DFT results

Formula, System, Method, Remark, "1 − p, with p the Fuchs specularity parameter (0 for specular reflection)", dρ/d(1/t) per surface in the thick-film limit [μΩ cm nm], "Diffuse scattering cross-section per defect, σ_diff [Å²]", "Defect-induced increase in the resistivity-thickness product, scaled to a defect density of 1 nm⁻² [μΩ cm nm]"
"Ta adatom on bcc Mo(100), one per surface cell", 159 Å² surface cell, r2SCAN + Boltzmann transport, this method missed its lab check; the bare face reconstructs in this cell, 0.714, 9.13, 12.7, 1.62